[rVV10] Sr4Br3ClI4 (P1, triclinic): density = 3.877 g/cm³, mean distance to the nearest neighbour = 3.090 Å, lattice constant a = 7.772 Å, lattice constant b = 8.196 Å, lattice constant c = 9.264 Å, mean distance from Br to its 3 nearest neighbours = 3.065 Å
[r²SCAN] TiMoSi2C4 (P3m1), at 4 GPa: lattice constant a = 3.144 Å, lattice constant c = 10.72 Å, density = 4.488 g/cm³, mean distance to the nearest neighbour = 1.915 Å
[r2SCAN+rVV10] NiIn2 (I4/mcm, tetragonal): density of states within about 0.4 eV of the Fermi level = 0.467 states/eV per atom
[r2SCAN+SOC] CuNb2Sb3 (P-4m2, tetragonal), -0.75% uniaxial deformation along [001]: calculated band gap = 0.00 eV
[LDA] ScRu2GeP (I4mm, tetragonal): volume = 15.2 Å³/atom
[HSE06] Ru7Rh (Fmm2, orthorhombic) (remark: doubtful: it includes the strain energy of another functional's geometry): formation energy = 0.01 eV/atom
[r²SCAN] VAl (Cmcm): density of states within about 0.2 eV of the Fermi level = 0.571 states/eV per atom, mean Fermi velocity = 3.078 10⁵ m/s, Drude plasma energy (mean over directions) = 3.515 eV, resistivity times mean free path, ρλ (mean over directions) = 15.99 10⁻¹⁶ Ω m²
[mBJ] PbCd5Se6 (R3, rhombohedral): calculated smallest direct gap = 2.164 eV
[rVV10] V3S4Se2 (P3m1, trigonal): bulk modulus = 41 GPa
[r2SCAN+rVV10] Cr2In (I4/mmm, tetragonal): density of states within about 0.2 eV of the Fermi level = 0.767 states/eV per atom, mean Fermi velocity = 3.377 10⁵ m/s
[r2SCAN-L] CrMnCoSi (F-43m, cubic) (remark: doubtful): calculated band gap = 0.00 eV
[DD-RSH-CAM] MgHgO2 (C2/c, monoclinic): calculated smallest direct gap = 4.625 eV
[PET-MAD-S 1.6 (machine-learned potential)] Nb2MoRu9 (P-3m1, trigonal): formation energy = -0.08 eV/atom
[SCAN] K3RbMg4Bi4 (I4mm): energy of mixing from RbMgBi and KMgBi in the P4/nmm structure = 1.645 meV/atom
[PBEsol] Cu2TiSTe2 (C2/m, monoclinic) (remark: without LO-TO splitting): highest zone-center phonon frequency = 320 cm-1
[HSE06] TaWSe3Te (P3m1, trigonal), -1.5% biaxial strain parallel to (0001): calculated band gap = 0.00 eV